Relaxed structures from a DFT study of Zn on Al's site at the Al core of the 30° Shockley partial in AlP (F-43m)

They can include metastable forms and reference structures, such as a clean host or a free molecule. Learned potentials proposed many of the starting structures, and made any amorphous part.

The defect in the dipole's cell (Al287P288Zn, net moment 1 μB), relaxed in r2SCAN:
576
Lattice="20.7067 -18.9869 0.9243 19.6401 18.9869 -0.847 0 0 15.4947" pbc="T T T"
P 12.064 9.076 -0.361
Al 14.315 9.862 -0.251
Al 27.746 9.871 -0.303
P 16.601 5.92 -0.198
P 23.324 5.914 -0.162
Al 18.841 6.703 -0.164
Al 25.549 6.708 -0.211
P 18.816 9.073 -0.182
P 25.521 9.073 -0.222
Al 21.054 9.86 -0.175
P 14.34 12.242 -0.234
Al 16.591 13.027 -0.158
Al 23.289 13.02 -0.171
P 21.163 2.753 -0.08
Al 23.387 3.546 -0.097
Al 16.667 3.551 -0.131
P 21.055 12.231 -0.145
P 16.649 15.401 -0.081
P 23.308 15.39 -0.1
Al 18.9 16.205 -0.052
Al 14.695 0.397 0.03
Al 21.292 0.385 0.038
P 12.532 -0.45 0.099
Al 25.934 -2.773 0.236
Al 12.559 -2.823 0.262
P 28.29 -6.714 0.378
Al 10.365 -6.08 0.446
P 10.399 -3.757 0.45
P 30.552 -3.487 0.38
Al 30.535 -5.884 0.467
P 8.104 -6.763 0.573
Al 5.888 -2.795 0.69
Al 32.822 -2.724 0.776
P 5.927 -0.414 0.841
Al 3.769 0.425 0.925
P 39.767 -0.404 1.01
P 32.978 -0.357 1.116
Al 37.551 0.398 1.054
P 4.084 2.782 1.16
Al 6.367 3.542 1.235
P 6.418 5.918 1.329
Al 33.307 3.617 1.4
P 33.352 5.976 1.45
Al 8.68 6.679 1.499
P 9.255 -0.598 1.617
P 11.031 2.711 1.601
P 31.078 2.925 1.572
P 13.216 5.914 1.648
Al 28.879 6.772 1.612
P 28.87 9.124 1.622
Al 10.94 9.889 1.555
Al 13.271 3.54 1.72
P 26.673 5.929 1.72
Al 15.463 6.702 1.725
P 15.448 9.077 1.697
Al 24.405 9.862 1.723
P 24.4 12.228 1.75
P 17.804 2.76 1.828
P 24.511 2.757 1.847
Al 20.036 3.547 1.845
Al 26.728 3.559 1.784
P 19.97 5.916 1.781
Al 22.203 6.703 1.775
P 22.173 9.072 1.759
Al 17.693 9.863 1.752
P 17.707 12.236 1.779
Al 19.949 13.028 1.8
P 28.992 -0.423 1.901
P 19.996 15.401 1.876
Al 22.235 16.206 1.861
P 15.747 -0.401 2.012
P 22.418 -0.409 1.991
Al 11.367 0.376 1.956
Al 17.96 0.394 1.98
Al 24.633 0.388 1.977
P 18.078 -16.216 2.11
Al 20.316 -15.416 2.081
P 20.327 -3.561 2.109
Al 15.859 -2.77 2.127
Al 22.558 -2.777 2.118
P 20.387 -13.043 2.161
Al 22.63 -12.255 2.174
Al 15.939 -12.233 2.217
P 15.942 -9.868 2.246
P 22.652 -9.882 2.202
Al 18.174 -9.084 2.203
Al 24.898 -9.101 2.249
P 18.152 -6.715 2.188
P 24.889 -6.726 2.222
Al 20.385 -5.931 2.174
P 13.648 -3.579 2.215
P 27.09 -3.566 2.205
Al 29.327 -2.743 2.246
Al 31.053 0.647 2.157
Al 13.683 -5.946 2.261
Al 27.133 -5.938 2.291
Al 9.235 -2.905 2.306
P 29.407 -9.916 2.383
Al 11.474 -9.113 2.372
P 11.467 -6.761 2.398
P 31.666 -6.704 2.431
Al 6.989 -5.975 2.524
Al 33.925 -5.941 2.618
P 7.002 -3.612 2.578
P 33.978 -3.564 2.692
Al 7.241 0.38 2.657
Al 36.248 -2.783 2.788
P 2.718 -0.405 2.858
Al 0.517 0.405 2.902
P 36.451 -0.414 2.978
Al 34.237 0.372 3.045
P 7.548 2.71 3.154
P 34.388 2.758 3.299
Al 32.241 6.755 3.406
Al 9.833 3.458 3.481
P 9.819 5.856 3.46
P 29.996 6.032 3.537
P 12.066 9.077 3.512
Al 30.032 3.686 3.551
Al 12.064 6.687 3.564
Al 14.317 9.863 3.623
Al 27.751 9.892 3.573
P 14.339 12.242 3.64
P 14.418 2.756 3.693
P 27.859 2.761 3.712
Al 16.66 3.545 3.745
P 16.599 5.917 3.676
P 23.328 5.919 3.713
Al 18.839 6.703 3.71
Al 25.553 6.717 3.659
P 18.818 9.076 3.691
P 25.527 9.084 3.651
Al 21.057 9.866 3.699
P 21.067 12.239 3.727
Al 16.59 13.025 3.718
Al 23.303 13.034 3.702
P 21.167 2.757 3.794
Al 23.39 3.55 3.775
P 16.645 15.399 3.799
P 23.353 15.408 3.769
Al 18.896 16.203 3.826
P 19.09 -0.402 3.924
P 25.752 -0.408 3.937
Al 14.571 0.392 3.912
Al 21.305 0.389 3.917
Al 27.97 0.378 3.874
P 21.425 -16.209 4.008
Al 23.678 -15.415 4.027
Al 19.202 -2.77 4.038
P 12.341 -0.415 3.983
Al 16.972 -15.418 4.061
P 17.039 -13.043 4.139
P 23.749 -13.041 4.112
Al 19.274 -12.25 4.106
P 19.29 -9.877 4.137
Al 21.528 -9.09 4.136
P 21.513 -6.718 4.119
Al 17.032 -5.928 4.127
Al 23.753 -5.937 4.145
P 16.98 -3.561 4.067
P 23.699 -3.566 4.075
Al 12.501 -2.781 4.133
Al 25.937 -2.772 4.111
Al 26.003 -12.264 4.181
P 26.034 -9.883 4.196
Al 14.828 -9.084 4.194
P 14.807 -6.721 4.188
P 28.297 -6.706 4.248
P 30.571 -3.465 4.241
P 12.603 -9.88 4.285
Al 28.286 -9.097 4.298
Al 10.322 -5.935 4.317
Al 30.542 -5.872 4.335
P 10.283 -3.554 4.314
P 8.1 -6.735 4.449
Al 5.955 -2.78 4.56
Al 32.866 -2.76 4.633
P 6.166 -0.405 4.648
Al 3.928 0.396 4.76
Al 31.132 0.65 4.765
P 39.751 -0.408 4.897
Al 37.547 0.4 4.942
P 33.199 -0.43 5.021
P 4.112 2.767 5.022
Al 6.388 3.526 5.092
P 6.428 5.909 5.189
Al 33.345 3.634 5.26
P 33.365 5.989 5.324
Al 8.686 6.675 5.368
Al 10.941 9.89 5.427
P 11.007 2.705 5.487
P 31.139 2.904 5.467
P 13.211 5.907 5.524
Al 28.88 6.774 5.486
P 28.87 9.127 5.497
Al 13.253 3.528 5.601
Al 26.727 3.561 5.631
P 26.674 5.931 5.591
Al 15.458 6.699 5.599
Al 22.201 6.705 5.646
P 15.448 9.075 5.571
P 22.172 9.073 5.633
Al 17.693 9.862 5.625
Al 24.403 9.862 5.596
P 24.397 12.227 5.627
P 17.803 2.761 5.7
P 24.513 2.757 5.718
Al 20.034 3.548 5.717
P 19.969 5.917 5.654
P 17.711 12.236 5.652
Al 19.954 13.03 5.671
P 20.008 15.403 5.745
Al 22.251 16.212 5.724
P 15.735 -0.401 5.846
P 29.21 -0.349 5.821
Al 17.949 0.394 5.834
P 22.424 -0.407 5.875
Al 11.232 0.368 5.941
Al 24.641 0.39 5.855
P 18.08 -16.213 5.981
Al 20.318 -15.413 5.954
P 20.389 -13.04 6.035
Al 22.631 -12.248 6.048
P 20.329 -3.558 5.989
Al 15.843 -2.768 5.989
Al 22.562 -2.774 5.994
Al 15.951 -12.224 6.09
P 15.947 -9.86 6.125
P 22.657 -9.874 6.075
Al 18.178 -9.078 6.079
Al 24.904 -9.092 6.122
P 18.153 -6.71 6.067
P 24.902 -6.714 6.094
Al 13.675 -5.936 6.123
Al 20.387 -5.927 6.05
P 13.628 -3.571 6.063
P 27.123 -3.541 6.073
Al 29.366 -2.706 6.112
Al 11.469 -9.1 6.22
P 11.456 -6.745 6.222
Al 27.148 -5.921 6.162
P 29.409 -9.917 6.254
P 31.666 -6.701 6.302
Al 9.215 -2.854 6.347
Al 6.984 -5.969 6.409
Al 33.928 -5.954 6.499
P 6.989 -3.615 6.482
P 33.983 -3.577 6.578
Al 36.252 -2.786 6.671
P 9.255 -0.564 6.722
P 2.766 -0.397 6.679
Al 0.554 0.403 6.749
Al 7.17 0.394 6.698
P 36.465 -0.414 6.885
Al 34.279 0.428 6.933
P 7.509 2.744 7.047
P 34.414 2.79 7.174
P 9.813 5.858 7.337
Al 32.242 6.771 7.273
Al 9.808 3.457 7.361
Al 30.011 3.656 7.39
P 30.007 6.006 7.405
Al 12.059 6.687 7.437
P 12.065 9.078 7.386
Al 27.744 9.884 7.446
Al 25.548 6.711 7.53
P 25.521 9.076 7.524
Al 14.318 9.859 7.499
P 14.344 12.238 7.518
P 14.427 2.756 7.566
P 27.838 2.787 7.584
Al 23.385 3.549 7.644
Al 16.66 3.552 7.618
P 16.6 5.922 7.55
P 23.322 5.917 7.585
Al 18.839 6.705 7.584
P 18.817 9.076 7.566
Al 21.054 9.865 7.572
P 21.06 12.236 7.603
Al 16.596 13.024 7.592
Al 23.294 13.03 7.576
P 23.327 15.4 7.647
Al 28.01 0.429 7.708
P 21.162 2.755 7.666
P 16.658 15.399 7.675
Al 18.912 16.204 7.699
P 12.475 -0.424 7.842
P 19.061 -0.399 7.798
P 25.804 -0.402 7.798
Al 14.648 0.392 7.786
Al 21.286 0.387 7.789
P 21.435 -16.21 7.876
Al 17.003 -15.406 7.94
Al 23.69 -15.419 7.888
P 16.962 -3.553 7.939
P 23.716 -3.558 7.946
Al 19.189 -2.767 7.91
P 17.049 -13.035 8.014
P 23.755 -13.044 7.978
Al 26.011 -12.273 8.046
Al 19.284 -12.244 7.981
P 19.297 -9.873 8.01
Al 21.535 -9.086 8.01
P 21.521 -6.714 7.991
Al 17.022 -5.922 8
Al 23.762 -5.931 8.017
Al 12.519 -2.792 8.011
Al 25.957 -2.77 7.979
P 26.036 -9.889 8.067
Al 14.82 -9.075 8.067
P 14.792 -6.709 8.061
P 28.295 -6.709 8.122
P 30.559 -3.48 8.118
P 12.587 -9.856 8.155
Al 28.286 -9.102 8.17
Al 10.355 -6.029 8.198
Al 30.54 -5.886 8.211
P 10.358 -3.708 8.207
P 8.103 -6.752 8.323
Al 5.913 -2.768 8.44
Al 32.84 -2.789 8.503
P 5.986 -0.393 8.591
Al 3.816 0.414 8.665
P 33.1 -0.41 8.825
P 39.8 -0.407 8.768
Al 37.591 0.402 8.822
P 4.087 2.779 8.905
Al 6.368 3.539 8.976
Al 33.369 3.639 9.136
P 6.42 5.918 9.073
P 33.359 5.989 9.191
Al 8.682 6.674 9.244
Al 31.113 0.644 9.258
P 31.125 2.932 9.343
Al 10.94 9.887 9.302
P 11.021 2.709 9.354
P 13.213 5.912 9.396
Al 28.882 6.767 9.354
P 15.447 9.076 9.448
P 28.871 9.121 9.367
Al 13.256 3.535 9.468
Al 26.714 3.569 9.52
P 19.965 5.916 9.528
P 26.672 5.935 9.463
Al 15.459 6.701 9.474
Al 22.198 6.704 9.52
P 22.17 9.072 9.506
Al 17.692 9.862 9.501
Al 24.401 9.861 9.469
P 17.709 12.236 9.531
P 24.396 12.226 9.498
Al 19.952 13.028 9.549
P 17.796 2.76 9.575
P 24.507 2.757 9.587
Al 20.029 3.547 9.59
P 20.004 15.401 9.628
Al 22.246 16.208 9.608
P 9.195 -0.577 9.667
P 22.435 -0.406 9.73
P 29.116 -0.389 9.731
Al 11.292 0.363 9.733
Al 17.937 0.393 9.727
Al 24.655 0.391 9.714
Al 20.332 -15.414 9.829
P 15.718 -0.398 9.766
P 18.094 -16.212 9.862
P 20.395 -13.041 9.908
Al 22.638 -12.253 9.92
P 22.659 -9.878 9.948
Al 18.178 -9.079 9.948
P 18.154 -6.711 9.932
Al 20.388 -5.927 9.919
P 20.332 -3.558 9.852
Al 15.84 -2.766 9.875
Al 22.565 -2.774 9.862
Al 15.952 -12.226 9.962
P 15.945 -9.862 9.99
Al 24.905 -9.096 9.994
P 24.9 -6.717 9.968
Al 13.671 -5.93 10.009
Al 27.146 -5.929 10.038
P 13.623 -3.563 9.962
P 27.117 -3.547 9.954
Al 29.371 -2.763 10.015
P 29.408 -9.918 10.13
Al 11.469 -9.097 10.118
P 11.453 -6.741 10.148
Al 9.213 -2.852 10.107
P 31.664 -6.705 10.179
Al 6.982 -5.971 10.273
P 6.992 -3.618 10.337
Al 33.925 -5.948 10.369
P 33.974 -3.569 10.448
Al 36.245 -2.786 10.537
Al 7.248 0.383 10.494
P 2.749 -0.403 10.609
P 36.431 -0.41 10.723
Al 0.541 0.402 10.66
Al 34.238 0.427 10.82
P 7.521 2.731 10.916
P 34.4 2.793 11.057
Al 9.81 3.449 11.223
P 9.815 5.851 11.211
Al 32.245 6.752 11.154
Al 29.991 3.665 11.326
P 30.003 6.01 11.273
Al 12.059 6.682 11.31
P 12.064 9.074 11.261
Al 27.751 9.889 11.317
P 14.408 2.75 11.443
P 16.594 5.913 11.425
Al 25.549 6.719 11.405
P 18.816 9.072 11.44
P 25.525 9.084 11.396
Al 14.314 9.864 11.374
Al 21.054 9.863 11.447
P 14.335 12.246 11.395
Al 23.3 13.03 11.449
P 21.163 2.756 11.535
P 27.822 2.78 11.46
Al 16.651 3.541 11.494
Al 23.383 3.551 11.517
P 23.324 5.919 11.456
Al 18.836 6.7 11.459
P 21.064 12.235 11.477
Al 16.587 13.027 11.466
P 16.638 15.403 11.55
P 23.347 15.405 11.524
Al 21.302 0.388 11.649
Al 18.891 16.202 11.572
P 19.088 -0.404 11.658
P 25.771 -0.408 11.671
Al 14.549 0.386 11.681
Al 27.972 0.422 11.672
P 21.43 -16.211 11.761
Al 16.994 -15.407 11.815
Al 23.682 -15.417 11.772
P 16.979 -3.563 11.805
P 23.706 -3.564 11.818
Al 19.201 -2.771 11.779
P 12.31 -0.41 11.78
P 17.045 -13.035 11.887
P 23.751 -13.043 11.86
Al 26.004 -12.264 11.924
Al 19.281 -12.246 11.852
P 19.293 -9.874 11.882
P 26.032 -9.884 11.943
Al 14.828 -9.086 11.938
Al 21.532 -9.089 11.881
P 14.806 -6.723 11.927
P 21.516 -6.717 11.863
Al 17.032 -5.93 11.87
Al 23.757 -5.936 11.891
Al 12.491 -2.773 11.895
Al 25.945 -2.775 11.863
P 12.602 -9.883 12.022
Al 28.284 -9.102 12.044
P 28.293 -6.711 11.999
P 30.563 -3.485 12.011
Al 10.317 -5.93 12.084
Al 30.539 -5.886 12.09
P 10.272 -3.548 12.107
P 8.098 -6.74 12.195
Al 5.948 -2.79 12.309
Al 32.846 -2.749 12.383
P 6.149 -0.414 12.453
Al 3.919 0.398 12.536
P 39.733 -0.407 12.641
P 33.066 -0.399 12.681
Al 37.52 0.398 12.699
P 4.105 2.77 12.777
Al 6.374 3.545 12.84
P 6.422 5.921 12.943
Al 33.326 3.643 13.026
P 33.362 5.995 13.074
Al 8.683 6.678 13.113
Zn 31.085 0.639 13.194
P 10.98 2.676 13.248
P 31.116 2.926 13.215
Al 28.881 6.765 13.23
P 28.871 9.118 13.236
Al 10.94 9.888 13.176
Al 13.24 3.511 13.349
P 13.201 5.893 13.273
P 26.668 5.937 13.335
Al 15.451 6.691 13.347
P 15.443 9.068 13.319
Al 24.402 9.856 13.344
P 17.805 2.759 13.445
Al 26.703 3.572 13.398
P 19.969 5.914 13.401
Al 22.201 6.701 13.394
P 22.171 9.069 13.38
Al 17.689 9.857 13.372
P 17.706 12.232 13.399
P 24.393 12.221 13.376
Al 19.949 13.026 13.419
P 24.497 2.756 13.459
Al 20.036 3.546 13.464
P 19.998 15.4 13.492
Al 22.237 16.209 13.472
P 15.756 -0.408 13.587
P 22.41 -0.411 13.604
P 29.098 -0.402 13.602
Al 17.965 0.393 13.576
Al 24.622 0.387 13.587
P 18.075 -16.216 13.738
Al 20.315 -15.415 13.705
P 20.327 -3.562 13.73
Al 15.856 -2.775 13.734
Al 22.559 -2.778 13.737
P 20.385 -13.043 13.783
Al 22.628 -12.252 13.795
Al 15.95 -12.224 13.84
P 22.652 -9.879 13.822
Al 18.178 -9.08 13.824
P 18.153 -6.713 13.81
P 24.891 -6.724 13.843
Al 20.386 -5.93 13.795
P 13.644 -3.584 13.803
P 27.101 -3.563 13.829
Al 11.232 0.357 13.78
P 15.946 -9.861 13.869
Al 24.899 -9.1 13.87
Al 13.684 -5.95 13.868
Al 27.136 -5.937 13.914
Al 29.341 -2.739 13.886
P 29.407 -9.916 14.003
Al 11.474 -9.119 13.966
P 11.466 -6.767 13.965
P 31.663 -6.706 14.055
Al 9.202 -2.899 14.147
Al 6.981 -5.988 14.155
Al 33.918 -5.934 14.249
P 6.976 -3.631 14.236
P 33.958 -3.554 14.336
Al 36.229 -2.777 14.417
P 2.737 -0.399 14.434
Al 0.528 0.404 14.497
Al 7.105 0.409 14.483
P 36.379 -0.402 14.619
Al 34.157 0.415 14.684
P 9.201 -0.589 14.826
P 7.499 2.749 14.797
P 34.383 2.781 14.929
Al 32.234 6.761 15.031
Al 9.801 3.469 15.112
Al 29.989 3.663 15.149
P 9.809 5.863 15.086
P 29.994 6.016 15.154
Al 12.058 6.686 15.184
P 14.432 2.754 15.311
P 27.815 2.78 15.324
P 19.071 -0.402 15.541
P 25.727 -0.41 15.537
Al 27.925 0.412 15.462
P 21.428 -16.211 15.628
Al 23.681 -15.416 15.639
Al 16.972 -15.415 15.689
P 23.749 -13.043 15.728
Al 19.274 -12.25 15.729
P 21.512 -6.721 15.739
Al 17.027 -5.928 15.746
P 16.971 -3.56 15.684
P 23.697 -3.568 15.693
Al 19.196 -2.77 15.656
P 17.039 -13.041 15.763
Al 26.004 -12.27 15.799
P 19.29 -9.878 15.757
P 26.031 -9.89 15.817
Al 14.821 -9.084 15.815
Al 21.528 -9.092 15.758
P 14.799 -6.719 15.807
Al 23.752 -5.939 15.766
P 12.589 -9.867 15.902
Al 28.282 -9.104 15.918
